Computed values

According to SCAN+rVV10, Pd4BiP in Cm (remark: doubtful: it includes the strain energy of another functional's geometry) has an energy of mixing ΔE_mix (reference states: Pd2P and Pd2Bi, both in space group Cmc21) of 7.621 meV atom⁻¹.